orthorhombic Ce3NbO4S3 [Pbam, #55] by DFT-r2SCAN => principal EFG component V_zz at the Nb site 12.4 ×10²¹ V/m², Nb quadrupolar asymmetry parameter η_Q 0.20, magnitude of the Nb quadrupole coupling constant 96.2 MHz, max. NQR freq. (Nb) 16.0 MHz
tetragonal Li2Cu2TiS4 (lithium copper titanium sulfide) [I-42m, #121] by DFT-r2SCAN => principal EFG component V_zz at the Li site -0.023 ×10²¹ V/m², Li quadrupolar asymmetry parameter η_Q 0.44, magnitude of the Li quadrupole coupling constant 0.022 MHz, max. NQR freq. (Li) 0.011 MHz, principal EFG component V_zz at the Cu site -1.26 ×10²¹ V/m², Cu quadrupolar asymmetry parameter η_Q 0.43
SrV(PO4)2 [P-1] by r2SCAN+U => principal EFG component V_zz at the Sr site 6.00 ×10²¹ V/m², Sr quadrupolar asymmetry parameter η_Q 0.43, magnitude of the Sr quadrupole coupling constant 44.3 MHz, max. NQR freq. (Sr) 7.26 MHz, principal EFG component V_zz at the V site -8.08 ×10²¹ V/m², V quadrupolar asymmetry parameter η_Q 0.54
tetragonal intermetallic Zr4NiZn3 [P4/mmm, #123] by DFT-r2SCAN => principal EFG component V_zz at the Ni site -1.37 ×10²¹ V/m², Ni quadrupolar asymmetry parameter η_Q 0.00, magnitude of the Ni quadrupole coupling constant 5.38 MHz, max. NQR freq. (Ni) 2.69 MHz